DFT results

Q: What does ωB97X-D3(BJ) give for the gas-phase ligand-exchange TS for MoO$_2$F$_2$ + SiH(CH$_3$)$_3$ → MoH(O)$_2$F + SiF(CH$_3$)$_3$ (singlet reaction channel)?
A: The Mo-F distance (breaking bond) is 2.06 Å, the Mo-F Mayer bond order (breaking bond) is 0.38, the Si-H distance (breaking bond) is 1.75 Å, the Si-H Mayer bond order (breaking bond) is 0.35, the Mo-H distance (forming bond) is 1.79 Å and the Mo-H Mayer bond order (forming bond) is 0.56.

Q: What does ωB97X-D3(BJ) give for the product complex of the gas-phase ligand exchange MoOF4 + Al(N(CH3)2)3 → MoO(N(CH3)2)F3 + Al(N(CH3)2)2F (total electron spin 0)?
A: The Mo-F distance (bond that the reaction breaks) is 4.22 Å, the Mo-F Mayer bond order (bond that the reaction breaks) is 0.00, the Al-N distance (bond that the reaction breaks) is 1.96 Å, the Al-N Mayer bond order (bond that the reaction breaks) is 0.57, the Mo-N distance (bond that the reaction forms) is 2.14 Å and the Mo-N Mayer bond order (bond that the reaction forms) is 0.69.